Computed values

r²SCAN+rVV10 predicts that a freestanding ZrO2 membrane with (001) faces and 8 cation layers, derived from the polar oIII polymorph (Pca2_1) (polar axis c, 1×2 cell, with 1 × (O²⁻ added on the positive face and O²⁻ taken off on the negative face) per 53 Å² cell) (remark: not checked against measurements) has a relative change in interlayer spacing from the bulk value for cation layers 7 and 8 (layer 1 at the positive face of the polarisation) of 7.1 %. r²SCAN+rVV10 predicts that a free-standing (101) slab of nonpolar orthorhombic (Pbcn) Hf0.5Zr0.5O2 with 8 cation layers (indexed on a 4.9 × 5.7 × 5.2 Å cell, Hf and Zr in alternate planes, with 2 H2O taken up on each face per 41 Å² cell) (remark: not checked against measurements; it may have no barrier to the lower form; sensitive to the arrangement of H; only metastable) has a cation interlayer relaxation Δd_7,8 vs. bulk (counted from the higher-E_vac surface) of -7.2 %. r²SCAN+rVV10 gives a free-standing (110) film of 8 cation layers cut from tetragonal (P42/nmc) HfO2 (indexed on a 3.6 × 3.6 × 5.2 Å cell, in-plane lattice relaxed, with areas as cut, bare) (remark: this method missed its lab check) a cation interlayer relaxation Δd_7,8 vs. bulk (counted from the higher-E_vac surface) of 4.5 %.